antiperovskite Mg₃NBi, external pressure of 10 GPa; PBEsol; theoretical electronic band gap 0.90 eV
Li₂BiSbTe₄ (P2/m, no. 10); PBEsol; hole effective mass (harmonic mean over directions) 0.691 m_e; Voigt–Reuss–Hill shear modulus 21.15 GPa; Young's modulus (Voigt–Reuss–Hill average) 52.71 GPa; Poisson's ratio (Voigt–Reuss–Hill average) 0.246; polycrystalline P-wave velocity 3.144 km/s
Cs₂Na₂OAt₂ (I4/mmm, no. 139); LDA; volume 34.0 Å^3/atom
K2GeBr4 (C2/m); r²SCAN; lowest zone-centre optic mode frequency (negative when imaginary) -71.48 1/cm; average high-frequency dielectric constant 3.727; directionally averaged long-wavelength refractive index 1.931
Ca₂InGaP₂ (P4mm, no. 99), external pressure of 3 GPa; LDA; mean density of states in a window of roughly ±0.2 eV centred on E_F 0.267 states/eV per atom
RePd₂PtO₆ (Cmmm, no. 65); r2SCAN+rVV10; mean density of states in a window of roughly ±0.2 eV centred on E_F 0.575 states/eV per atom
Rb₂KTcO₄ (I4̄, no. 82); r2SCAN-L; ΔE_f -1.71 eV per atom
VTiGe4 (C2/m); r²SCAN (remark: without LO-TO splitting); highest-frequency Γ mode without LO–TO splitting 260 1/cm
MnCoNiIn (F4̄3m, no. 216); r²SCAN; mass density 8.797 g cm⁻³; ⟨d_NN⟩ 2.602 Å; a-axis length 6.009 Å; ⟨d⟩ from the In site to its 8 NNs 2.602 Å
WSiC₂ (Pmc2₁, no. 26); MS2 (remark: doubtful: it includes the strain energy of another functional's geometry); ΔE_f 0.45 eV per atom
Mn₃FeAl₄ (P4/mmm, no. 123), -1.5% isotropic strain within the (110) plane; PBEsol; theoretical electronic band gap 0.00 eV
YGeTe₃ (P3̄1m, no. 162); LDA+U; CBM effective mass 0.37 m_e
CaAl₂Se₄ (I422, no. 97); AM05; theoretical direct gap E_g,dir 2.968 eV
PdPbF₆ (R3̄, no. 148); HSE06 (remark: doubtful: it relaxed to a cell whose proportions differ from the given one's by over 8%); lowest zone-centre optic mode frequency (negative when imaginary) 60.78 1/cm
Ag₄Zr₂Se₃S₃ (Cm, no. 8); PBEsol; ⟨d⟩ from the Ag site to its 7 NNs 2.789 Å
AlInGa₄P₂As₄ (C222, no. 21); r²SCAN; CBM effective mass 0.09 m_e